DFT results

Ca3Rh3Zn (space group No. 63)
functional: r2SCAN
elastic constant (C11): 112 GPa
elastic constant (C12): 43.5 GPa
elastic constant (C13): 50.8 GPa
elastic constant (C22): 100 GPa
elastic constant (C23): 60.7 GPa
elastic constant (C33): 113 GPa

NbPt6In (space group No. 123)
functional: r2SCAN
elastic constant (C11): 339 GPa
elastic constant (C12): 194 GPa
elastic constant (C13): 188 GPa
elastic constant (C33): 325 GPa
elastic constant (C44): 99.8 GPa
elastic constant (C66): 116 GPa

KTaP2O6(P2O7) (space group No. 19)
functional: r2SCAN
elastic constant (C11): 88.9 GPa
elastic constant (C12): 19.6 GPa
elastic constant (C13): 13.2 GPa
elastic constant (C22): 149 GPa
elastic constant (C23): 4.3 GPa
elastic constant (C33): 39.7 GPa

CaIrZn11 (space group No. 12)
functional: r2SCAN
elastic constant (C46): 0.1 GPa

Sn5Sb4Te (space group No. 71)
functional: r²SCAN+rVV10
elastic constant (C44): 19.6 GPa
elastic constant (C55): 44.2 GPa
elastic constant (C66): 18.1 GPa

Y2Cu2O5 (space group No. 12)
functional: r2SCAN
elastic constant (C46): 24.8 GPa

C2H4Li2N2O6S (space group No. 14)
functional: r²SCAN+rVV10
elastic constant (C44): 14.3 GPa
elastic constant (C55): 19.3 GPa
elastic constant (C66): 23.1 GPa
elastic constant (C15): 6.7 GPa
elastic constant (C25): 4.2 GPa
elastic constant (C35): 2.2 GPa

Ni4Rh3 (space group No. 12)
functional: r2SCAN
elastic constant (C46): 4.5 GPa

TeSe2 (space group R-3m)
functional: r²SCAN+rVV10
elastic constant (C11): 82.6 GPa
elastic constant (C12): 23.2 GPa
elastic constant (C13): 14.3 GPa
elastic constant (C33): 32.6 GPa
elastic constant (C44): 10.0 GPa
elastic constant (C14): -4.0 GPa

GeSiSe3 (space group No. 12)
functional: r²SCAN+rVV10
elastic constant (C46): -7.1 GPa

Y4C (space group No. 164)
functional: r2SCAN
remark: elastically unstable
elastic constant (C11): 124 GPa
elastic constant (C12): 34.5 GPa
elastic constant (C13): 3.7 GPa
elastic constant (C33): 107 GPa
elastic constant (C44): -11.2 GPa
elastic constant (C14): -0.9 GPa

CoPt3O6 (space group No. 65)
functional: r²SCAN+U
elastic constant (C44): 36.9 GPa
elastic constant (C55): 72.4 GPa
elastic constant (C66): 128 GPa

Y4BiAsTe2 (space group No. 10)
functional: r²SCAN+rVV10
elastic constant (C46): 21.4 GPa

Ta2PdSe2S4 (space group No. 12)
functional: r²SCAN+rVV10
elastic constant (C46): -2.8 GPa

Hf2Se3 (space group P21/m)
functional: r2SCAN
elastic constant (C46): 13.7 GPa

Sc4HfN4 (space group No. 166)
functional: r2SCAN
elastic constant (C11): 377 GPa
elastic constant (C12): 88.7 GPa
elastic constant (C13): 65.5 GPa
elastic constant (C33): 302 GPa
elastic constant (C44): 54.6 GPa
elastic constant (C14): -11.2 GPa

Tm4Ni13C4 (space group No. 65)
functional: r2SCAN
elastic constant (C44): 61.6 GPa
elastic constant (C55): 58.7 GPa
elastic constant (C66): 87.7 GPa

TiO2 (space group No. 12)
functional: r2SCAN
elastic constant (C44): 77.2 GPa
elastic constant (C55): 30.9 GPa
elastic constant (C66): 123 GPa
elastic constant (C15): -25.7 GPa
elastic constant (C25): -16.3 GPa
elastic constant (C35): 3.5 GPa

YbNi2Si2 (space group No. 139)
functional: r2SCAN
elastic constant (C11): 217 GPa
elastic constant (C12): 69.9 GPa
elastic constant (C13): 95.8 GPa
elastic constant (C33): 217 GPa
elastic constant (C44): 83.7 GPa
elastic constant (C66): 50.6 GPa

K2PdP2 (space group No. 63)
functional: r²SCAN+rVV10
elastic constant (C11): 49.1 GPa
elastic constant (C12): 18.7 GPa
elastic constant (C13): 7.2 GPa
elastic constant (C22): 39.1 GPa
elastic constant (C23): 25.7 GPa
elastic constant (C33): 62.4 GPa

LaNb3O9 (space group No. 11)
functional: r2SCAN
elastic constant (C44): 50.3 GPa
elastic constant (C55): 99.0 GPa
elastic constant (C66): 80.5 GPa
elastic constant (C15): -1.3 GPa
elastic constant (C25): 12.4 GPa
elastic constant (C35): -4.6 GPa

MgSnP2O7 (space group No. 2)
functional: r2SCAN
elastic constant (C45): -5.8 GPa
elastic constant (C46): 6.4 GPa
elastic constant (C56): -6.6 GPa

Pb2(CO3)(S2O3) (space group No. 62)
functional: r2SCAN
elastic constant (C44): 26.0 GPa
elastic constant (C55): 19.5 GPa
elastic constant (C66): 14.9 GPa

ZnCoPdO4 (space group Imma)
functional: r²SCAN+U
elastic constant (C44): 65.1 GPa
elastic constant (C55): 60.2 GPa
elastic constant (C66): 41.0 GPa

C12H12F12 (space group No. 2)
functional: r²SCAN+rVV10
elastic constant (C44): 8.3 GPa
elastic constant (C55): 6.2 GPa
elastic constant (C66): 10.1 GPa
elastic constant (C14): -0.1 GPa
elastic constant (C15): -0.9 GPa
elastic constant (C16): 0.0 GPa

Ti10C9 (space group C2/c)
functional: r2SCAN
elastic constant (C44): 184 GPa
elastic constant (C55): 187 GPa
elastic constant (C66): 185 GPa
elastic constant (C15): -0.4 GPa
elastic constant (C25): -4.6 GPa
elastic constant (C35): 6.6 GPa

SrRh2Sb2 (space group No. 12)
functional: r2SCAN
elastic constant (C46): -3.1 GPa

Co(VO)2(PO4)2·4H2O (space group No. 2)
functional: r²SCAN+U
elastic constant (C24): 0.1 GPa
elastic constant (C25): 0.2 GPa
elastic constant (C26): 1.4 GPa
elastic constant (C34): 0.2 GPa
elastic constant (C35): 0.2 GPa
elastic constant (C36): 0.0 GPa

PbSnS3 (space group Pnma)
functional: r²SCAN+rVV10
elastic constant (C44): 22.0 GPa
elastic constant (C55): 21.8 GPa
elastic constant (C66): 36.8 GPa

GdFeO3 (space group No. 62)
functional: r²SCAN+U
elastic constant (C11): 297 GPa
elastic constant (C12): 141 GPa
elastic constant (C13): 145 GPa
elastic constant (C22): 288 GPa
elastic constant (C23): 131 GPa
elastic constant (C33): 302 GPa

Pb2Mn3(HPO4)2(PO4)2 (space group No. 14)
functional: r²SCAN+U
elastic constant (C46): -5.8 GPa

MgRh2Ga (space group Fm-3m)
functional: r2SCAN
elastic constant (C11): 286 GPa
elastic constant (C12): 119 GPa
elastic constant (C44): 99.4 GPa